Computed values

rhombohedral YSc2In2N5 in R3m (+1.5% uniaxial strain along [11-20], other dimensions held) was studied in DFT (PBEsol) (remark: doubtful), where its electron effective mass equals 0.55 m_e.
Within revPBE+D3(BJ), tetragonal Ca4NSbBr2 in I-4m2 (at 2 GPa) is found to have an electron effective mass of 0.40 m_e.